DFT results

| Formula | Symmetry | System | Theory | Remark | Result |
|---|---|---|---|---|---|
| bare NiSi(010), in the setting Pnma, whose b is the shortest axis | - | surface Si atom (bonded to 4 Ni and Si, and to Al of the adsorbate; 0.2 Å above the adsorbate-free surface's top heavy atom) beside intact adsorbed AlCl3, coverage 0.89 per nm² | r2SCAN on r2SCAN+rVV10 geometries | the thin slab distorts; the surface is metastable, as it has a lower form | ground-state Bader charge of Si -0.30 e; final-state Bader charge of Si, including the core-hole charge -0.94 e |
| alpha-quartz silica | #154 | H interstitial, net charge -1 e | r2SCAN meta-GGA | - | Bader effective charge of an individual Si atom at a distance of 1.5 Å from the defect center 3.15 e; q<sub>Bader</sub>(O) averaged over 2 atoms 2.2 Å from the defect center -1.62 e; Bader effective charge of an individual O atom at a distance of 2.3 Å from the defect center -1.61 e; q<sub>Bader</sub>(O) averaged over 2 atoms 2.5 Å from the defect center -1.62 e; Bader effective charge of an individual Si atom at a distance of 2.7 Å from the defect center 3.22 e; Bader effective charge of an individual O atom at a distance of 2.7 Å from the defect center -1.62 e |
| dimerized Si(100) (2×1) with a monolayer of Cl, one on each dimer atom | - | surface Si atom (bonded to 3 Si, and to Cl of the adsorbate; 3.1 Å below the adsorbate-free surface's top heavy atom) beside reacted ClF3 (split into Cl (on Si) and 3 × F (on Si)), θ = 0.85 nm⁻² | r2SCAN on r2SCAN+rVV10 geometries | other products may be lower | ground-state Bader charge of Si 0.62 e; final-state Bader charge of Si, including the core-hole charge -0.53 e |
| bare β-Si<sub>3</sub>N<sub>4</sub> (0001) surface | - | surface Si atom (bonded to 3 N, and to C of the adsorbate; 0.1 Å below the adsorbate-free surface's top heavy atom) beside reacted SiMe3Cl (split into C3H8Si (on N and Si), H (on N) and Cl (on Si)), θ = 0.67 nm⁻² | r2SCAN on r2SCAN+rVV10 geometries | the surface is metastable, as it has a lower form; other products may be lower | ground-state Bader charge of Si 2.98 e; final-state Bader charge of Si, including the core-hole charge 2.66 e |
| uncovered (111) face of CoSi<sub>2</sub> with a terminal silicon–cobalt–silicon trilayer | - | surface Si atom (bonded to 3 Co and Si, and to N of the adsorbate; 0.3 Å above the adsorbate-free surface's top heavy atom; one of 2 alike) beside reacted Ta(NMe2)5 (split into C8H24N4Ta (on Co and Si) and C2H6N (on Si)), θ = 0.91 nm⁻² | r2SCAN on r2SCAN+rVV10 geometries | other products may be lower | ground-state Bader charge of Si 0.95 e; final-state Bader charge of Si, including the core-hole charge 0.11 e; initial-state Si 2p3/2 CLS range over like atoms (max − min) 0.16 eV |
| bare amorphous Al<sub>2</sub>O<sub>3</sub> substrate | - | Si atom (in Cl2Si; bonded to 2 Cl, and to 2 O of the surface) of reacted SiCl4 (split into Cl2Si (on O) and 2 × Cl (on Al)), θ = 0.90 nm⁻² | r2SCAN on r2SCAN+rVV10 geometries | one small patch, and a learned potential made the glass; other products may be lower | ground-state Bader charge of Si 3.05 e; final-state Bader charge of Si, including the core-hole charge 2.86 e; adsorbate's uptake of Bader electrons in response to core ionisation (overstates the charge transfer) 0.40 |
| 4H-silicon carbide | - | C-site O paired with C-site B, 4H polytype, charge -1, on the C site with 4 Si at 1.89 Å, atom: Si with 2 C at 1.88 to 1.89 Å and 1 B at 1.99 Å, 2.0 Å from the defect | r2SCAN meta-GGA | - | ground-state Bader charge of Si 1.87 e; Δq<sub>Bader</sub>(Si) relative to the pristine bulk -0.86 e |
| Re (rhenium) | #194 | vacancy-mediated migration of Si, substituting for Re, as a complex with a vacant Re site | r2SCAN meta-GGA | - | net Bader charge of the Si atom in the transition state 0.01 e; magnetic moment of Si at the transition state 0.0 μ_B; V<sub>rel</sub> (saddle point) -5.3 Å³; minimum Si-Re distance at the transition state 2.55 Å |
| AlN | P63mc | Si on Al's site at the prismatic stacking fault on (11-20), with a shift of 1/2[1-101], charge +1 | r2SCAN meta-GGA | - | Q<sub>Bader</sub>(Si), site nearest the fault plane 3.13 e; shortest interatomic distance from Si at the site adjacent to the fault plane (closest site) 1.759 Å; Bader charge of Si far from the fault 3.15 e; shortest interatomic distance to Si at a site far from the fault 1.775 Å |
| sinoite (disilicon dinitride oxide) | - | H interstitial paired with Si-site Al, net charge 0 e | r2SCAN meta-GGA | - | Bader effective charge of an individual Si atom at a distance of 2.8 Å from the defect center 3.13 e; Bader effective charge of an individual O atom at a distance of 2.8 Å from the defect center -1.64 e; Bader effective charge of an individual O atom at a distance of 3.0 Å from the defect center -1.64 e; Bader effective charge of an individual Si atom at a distance of 3.0 Å from the defect center 3.12 e; Bader effective charge of an individual N atom at a distance of 3.0 Å from the defect center -2.31 e; Bader effective charge of an individual N atom at a distance of 3.2 Å from the defect center -2.31 e |
| TaN (tantalum nitride) | #187 | vacancy-mediated migration of Si, substituting for N, as a complex with a vacant N site | r2SCAN meta-GGA | - | net Bader charge of the Si atom in the transition state -0.34 e; magnetic moment of Si at the transition state 0.0 μ_B; V<sub>rel</sub> (saddle point) 13.6 Å³; minimum Si-N distance at the transition state 2.04 Å; minimum Si-Ta distance at the transition state 2.32 Å |
| InN (indium nitride) | #186 | Si substituting for In at the I1 intrinsic stacking fault on (0001), net charge +1 e | r2SCAN meta-GGA | - | Q<sub>Bader</sub>(Si), site nearest the fault plane 3.09 e; shortest interatomic distance from Si at the site adjacent to the fault plane (closest site) 1.807 Å; Bader charge of Si far from the fault 3.10 e; shortest interatomic distance to Si at a site far from the fault 1.804 Å |
| TaC (tantalum carbide) | #225 | vacancy-mediated migration of Si, substituting for C, as a complex with a vacant C site | r2SCAN meta-GGA | - | Bader charge on Si in the most stable configuration -0.99 e; Si magnetic moment in the lowest-energy configuration 0.0 μ_B; defect relaxation volume in the ground state 8.6 Å³; minimum Si-Ta distance in the ground state 2.36 Å |
| adsorbate-free Mo(110) | - | Si atom (in C3H9Si; bonded to 3 C, and to 3 Mo of the surface) of the adsorbed product of the step SiHMe3 → SiMe3* + H*, θ = 0.89 nm⁻² | r2SCAN on r2SCAN+rVV10 geometries | the product may have lower forms | ground-state Bader charge of Si 1.77 e; final-state Bader charge of Si, including the core-hole charge 0.94 e; adsorbate's uptake of Bader electrons in response to core ionisation (overstates the charge transfer) 0.85 |
| ZnO (zinc oxide) | - | Zn-site Sn paired with Zn-site Si, charge +2, atom: Si with 4 O at 1.62 to 1.67 Å, part of the defect | r2SCAN meta-GGA | - | ground-state Bader charge of Si 3.18 e |
| bare Rh(111) | - | Si atom (in SiH; bonded to H, and to 3 Rh of the surface) of reacted SiH2I2 (split into SiH (on Rh), H (on Rh) and 2 × I (on Rh)), coverage 1.01 per nm² | r2SCAN on r2SCAN+rVV10 geometries | other products may be lower | ground-state Bader charge of Si 1.63 e; final-state Bader charge of Si, including the core-hole charge 0.43 e; adsorbate's uptake of Bader electrons in response to core ionisation (overstates the charge transfer) 1.88 |
| amorphous HfO2 with 6.7 OH per nm² | - | Si atom (in Cl3Si; bonded to 3 Cl, and to O of the surface) of reacted SiCl4 (split into Cl3Si (on O) and Cl (on Hf)), coverage 0.84 per nm² | r2SCAN on r2SCAN+rVV10 geometries | one small patch, and a learned potential made the glass; other products may be lower | ground-state Bader charge of Si 2.99 e; final-state Bader charge of Si, including the core-hole charge 2.64 e; adsorbate's uptake of Bader electrons in response to core ionisation (overstates the charge transfer) 0.29 |
| GaP | F-43m | Si on P's site at the antiphase boundary on (110), after sliding sideways from the ideal structure, charge -1 | r2SCAN (VASP) | - | Q<sub>Bader</sub>(Si), site nearest the fault plane 0.3 e; distance from Si on the site closest to the fault plane to its nearest P neighbor 2.262 Å; off-center displacement of Si at the site closest to the fault plane 0.02 Å; Bader charge of Si far from the fault -0.1 e; smallest silicon–gallium separation well away from the fault 2.349 Å; off-center displacement of Si far from the fault 0.01 Å |
| A-type lanthanum oxide | - | La-site Si, charge -1, atom: Si with 3 O at 1.72 to 1.82 Å, part of the defect | r2SCAN meta-GGA | - | ground-state Bader charge of Si 1.77 e |
| Ru(0001) surface with a 1/4 ML p(2×2) oxygen adlayer in hcp hollow sites | - | Si atom (bonded to N and 3 C) of intact adsorbed SiMe3(NEt2), θ = 0.99 nm⁻² | r2SCAN on r2SCAN+rVV10 geometries | the hole is probably overscreened in this small cell | final-state Bader charge of Si, including the core-hole charge 2.14 e; adsorbate's uptake of Bader electrons in response to core ionisation (overstates the charge transfer) 0.33 |